Simulation summary

According to HISS, a gallium vacancy near the interface of Al₂O₃ with the As-terminated (001) surface of In₀.₅Ga₀.₅As (in In₀.₅Ga₀.₅As, 5.4 Å off interface 2, lower face (001) of In₀.₅Ga₀.₅As terminated by As against Al₂O₃, bonded to 4 As) (remark: one site in one model; the defect moves or rebonds away from this site; includes a wider rearrangement of the stack; not converged with the cell's size; the same calculation in HSE06 missed its lab check) has a U_eff = E(q+1) + E(q−1) − 2E(q) at q = 0 of -0.44 eV. According to HSE06, oxygen vacancy near the a-La₂O₃/a-SiO₂ interface (4.6 Å deep in the a-SiO₂ layer measured from interface 2, bonded to 2 Si) (remark: one site in one model; includes a wider rearrangement of the stack; not converged with the cell's size; this method missed its lab check) has a U_eff = E(q+1) + E(q−1) − 2E(q) at q = 0 of 4.53 eV. At the r2SCAN level, interstitial hydrogen close to the interface of o-Hf₀.₅Zr₀.₅O₂(100) with amorphous SiO₂ (on the a-SiO₂ side, 6.4 Å from interface 1, bonds: 1 O at charge +1, 1 Si at charge -1) (remark: one site in one model; the H stays a proton, with its electrons on the stack's own atoms; its depth differs with its charge; the same calculation in HSE06 missed its lab check) shows a U_eff = E(q+1) + E(q−1) − 2E(q) at q = 0 of -0.83 eV. At the HSE06 level, Cu_Ga near the a-Al₂O₃/a-InGaZnO₄ interface (0.5 Å deep in the a-InGaZnO₄ layer measured from interface 2, bonded to 5 O) (remark: one site in one model) shows a U_eff = E(q+1) + E(q−1) − 2E(q) at q = -1 of 1.86 eV. At the HSE06 level, V_As near the interface of coherently strained In₀.₅Al₀.₅As on In₀.₅Ga₀.₅As(001) (0.7 Å into the In0.5Ga0.5As from interface 1, at a site bonded to 1 Al + 1 Ga + 2 In) (remark: one site in one model; the defect moves or rebonds away from this site; not converged with the cell's size; this method missed its lab check) shows a U_eff = E(q+1) + E(q−1) − 2E(q) at q = -2 of -0.11 eV. According to HSE06, interstitial O atom in the vicinity of the a-ZrO₂/a-SiO₂ interface (depth of 0.6 Å in amorphous ZrO₂ from interface 1, 2 O neighbor(s) in charge state +2, 2 Si and 1 Zr neighbor(s) in charge state -2) (remark: one site in one model; the defect moves or rebonds away from this site; its depth differs with its charge; this method missed its lab check) has a U_eff = E(q+1) + E(q−1) − 2E(q) at q = +1 of 1.50 eV. According to r2SCAN, an O vacancy near the interface of amorphous Al2O3 on ZnO(11-20) (2.4 Å into the ZnO from interface 2, at a site bonded to 4 Zn) (remark: one site in one model; not converged with the cell's size; the same calculation in HSE06 missed its lab check) has a U_eff = E(q+1) + E(q−1) − 2E(q) at q = +1 of -0.39 eV. At the TASK level, interstitial O atom in the vicinity of the a-Al₂O₃/a-In₃GaZn₂O₈ interface (3.6 Å into the amorphous Al2O3 from interface 1, bonded to 1 Al + 1 In + 1 O at charge +1, bonded to 3 Al at charge -2) (remark: one site in one model; not converged with the cell's size; the same calculation in HSE06 missed its lab check) shows a U_eff = E(q+1) + E(q−1) − 2E(q) at q = -1 of 0.20 eV.